Calculated properties

TaVS5 (space group I4mm) by PBE → formation energy per atom -0.42 eV/atom
ordered GaP0.5As0.5 (space group Pmn2_1), -1% isotropic strain within the (001) plane by MACE-MPA-0 (machine-learned potential) (remark: without LO-TO splitting) → highest-frequency Γ mode without LO–TO splitting 348 cm⁻¹